PaCaLi2F8 (I-4, no. 82) by r2SCAN+rVV10 (remark: the magnetic order is undecided) -> maximum local magnetic moment 0.82 Bohr magnetons, magnetisation μ_0M 0.08 T, energy advantage of parallel spin alignment over the best alternative arrangement 0.0 meV per magnetic atom
NbCa3O5 (P2_1/c, no. 14) by DFT (r2SCAN) -> cell volume per atom 13.1 Å^3/atom
Li2HgSiTe4 (I-4) by G0W0 with spin-orbit coupling -> calculated bandgap energy 2.52 eV
Cu3VS3 (P2) by r2SCAN+rVV10 -> density 4.71 g/cm3, E_hull (compound itself excluded from the hull) 70 meV atom⁻¹, cohesive energy of the solid 4.39 eV atom⁻¹, N(E_F) 0.16 per eV per atom